Simulation summary

formula	case	functional	remark	result
low-cristobalite SiO$_{2}$ (101) facet terminated by single silanols at 4.9/nm²	C atom (in C6H17N2OZr; bonded to 3 H and N; C-N 1.45 Å) of the adsorbed product of the step O-Zr(NEtMe)3* + H2O → O-Zr(NEtMe)2(OH)* + HNEtMe (earlier: Zr(NEtMe)4 binds at O-H and loses NEtMe as HNEtMe), surface concentration Γ = 0.61 nm⁻²	PBEsol ΔSCF on r²SCAN+rVV10 geometries	its lab check passed, but had no case like this; the product may have lower forms	C 1s core-electron binding energy (CEBE) from the adsorbate-free substrate's vacuum level on a scale anchored to one measured line 291.10 eV
the reaction SiICH3* → CH3* + SiI* on Si-terminated C54-TiSi2(111)	-	harmonic transition-state theory on r²SCAN+rVV10//rev-vdW-DF2	the same calculation in rev-vdW-DF2 missed its lab check on barriers	log10(k$_{f}$/s⁻¹) at 200 °C -1.5; log10(k$_{f}$/s⁻¹) at 300 °C 1.1; log10(k$_{f}$/s⁻¹) at 400 °C 2.9; lg(k$_{rev}$/s⁻¹) at 300 °C, site-normalised, unit coverages 4.9
gaseous CF2ClCF2Cl	name: 1,2-dichlorotetrafluoroethane	ωB97X-D3(BJ)	-	Hirshfeld charge q(Cl) per atom 0.00 e; Hirshfeld charge q(C) per atom 0.12 e; Hirshfeld charge q(F) per atom -0.06 e
Co(0001) at full monolayer H* coverage on fcc sites	reaction BuSH → SH* + C4H9* (BuSH = butanethiol), 0.84 nm² surface unit cell	RPBE//r²SCAN+rVV10	not checked against measurements	ΔE$_{rxn}$ (separated reactants → adsorbed products) 2.40 eV
gaseous Co(iPr-dad)2	iPr-dad: 1,4-diisopropyl-1,4-diazabutadiene	ωB97M-V//PBE0-D3(BJ)	spin-contaminated	ground-state spin degeneracy, 2S+1 2
gaseous Si2H6	name: disilane	ωB97M-V without VV10//ωB97X-D3(BJ)	-	molecular dipole moment 0.00 D
Si$_{3}$Ge:In (P-4m2, [In] = 2.5×10²⁰ cm⁻³, 2.08% of Ge sites)	ordered alloy, neutral dopants in a periodic supercell, undoped r2SCAN lattice parameters, without SOC	TASK on r²SCAN geometries	not checked against measurements	doping-induced shift of the lowest VBM-derived level -0.250 eV; lowest-sublevel spectral weight of the split valence band edge E$_{v}$ 16 %; energy shift upon doping of the second-lowest component of the split valence band maximum 0.106 eV; spectral weight of the second-lowest sublevel of the split valence band edge 82 %
the reaction CCHCHCHC* → CHCHCHC* + C* on Si-terminated Mo3Si(110)	-	harmonic transition-state theory on RPBE//rev-vdW-DF2	the barrier may be too low, as DFT didn't follow the whole path	log10(k$_{f}$/s⁻¹) at 200 °C -2.2; log10(k$_{f}$/s⁻¹) at 300 °C 0.5; log10(k$_{f}$/s⁻¹) at 400 °C 2.4; lg(k$_{rev}$/s⁻¹) at 300 °C, site-normalised, unit coverages 8.4
alpha-GaN	substitutional Pt on the Ga site, dopant-favourable growth limit, (Δμ_Pt, Δμ_Ga) = (-1.36, -0.27) eV with respect to the elements	r²SCAN with HSE06 band edges	an unsure finite-size correction; not checked against measurements	defect formation energy of the +3 charge state for E$_{F}$ at the valence band edge 4.82 eV; defect formation energy of the -3 charge state for E$_{F}$ at the valence band edge 16.02 eV
slab model of the orthorhombic Pca21 Hf$_{0.5}$Zr$_{0.5}$O$_{2}$ (100) surface (free-standing, 2 cation layers)	adsorbate-free, polar axis c, Hf and Zr ordered in alternate layers, +/− faces defined by the as-cleaved polarization	HSE06 on r²SCAN+rVV10 geometries	not checked against measurements	energy of the parent bulk crystal relative to the bulk monoclinic (P21/c) phase 66.5 meV per cation
gas-phase DEA reaction HfF$_{3}$Cl + e⁻ → HfF$_{2}$Cl + F⁻	-	ωB97M-V//ωB97X-D3(BJ)	not checked against measurements	thermodynamic threshold energy at 0 K 3.58 eV
Si–N bond cleavage in Si(NH$_{2}$)$_{3}$-NH$_{2}$ (a silicon nitride cluster model) by HF$_{2}$⁻ with NH$_{4}$⁺ in aqueous solution	associative mechanism, 3 additional explicit waters, preformed etchant complex at 1 mol/L	LC-ωPBE-D3(BJ)/SMD//B3LYP-D4	this method missed its lab check	complexation free energy at 25 °C (reactant complex minus separated reactants) 5.1 kJ/mol; Gibbs free energy of the first transition state (Si-F bond formation) relative to the separated reactants at 25 °C 22.4 kJ/mol; ΔG(INT1, adduct) at 25 °C relative to separated reactants -31.5 kJ/mol; G(TS2) − G(separated reactants) for H transfer at 25 °C -20.3 kJ/mol; Gibbs free energy change from the separated reactants to the second intermediate, an adduct, at 25 °C -37.4 kJ/mol; Gibbs energy ΔG of the Si–N bond-breaking transition state TS3 at 25 °C referenced to infinitely separated reactants -10.8 kJ/mol
decomposition of adsorbed SiH$_{2}$Br$_{2}$ to adsorbed SiH$_{2}$Br and adsorbed Br on the silicon-terminated (10$\bar{1}$1) face of hexagonal MoSi$_{2}$	-	RPBE//rev-vdW-DF2	the saddle is mainly another motion than the bond's breaking; further bonds break past the saddle; the reactant is unbound in this method, so this means little	barrier height from the adsorbed reactant to the transition state 0.28 eV
slab model of the orthorhombic Pca21 HfO$_{2}$ (011) surface (free-standing, 8 cation layers)	polarization along c, 1 F⁻ adsorbed on the positive surface and 1 H⁺ on the negative surface per 37 Å² cell	LDA on r²SCAN+rVV10 geometries	not checked against measurements; sensitive to the arrangement of H	vacuum level difference between the polar faces (positive minus negative) 2.38 eV
the reaction HCl* → Cl* + H* on Si-terminated CoSi2(111) precovered with 2.0 Co(Cp) per nm²	1.49 nm² cell	optB88-vdW//rev-vdW-DF2	the same calculation in rev-vdW-DF2 missed its lab check on clean surfaces' barriers; the barrier may be too low, as DFT didn't follow the whole path	barrier height from the adsorbed reactant to the transition state 0.04 eV; reverse activation barrier from the separately adsorbed products 1.08 eV
CO on Cl-precovered Ru(0001) (5.9 Cl/nm²)	1.02 nm² surface supercell	rev-vdW-DF2	-	net atoms-in-molecules (AIM) charge of the adsorbate -0.20 e; adsorption-induced work function change 0.24 eV; highest unscaled harmonic adsorbate frequency ω$_{max}$ 1961 1/cm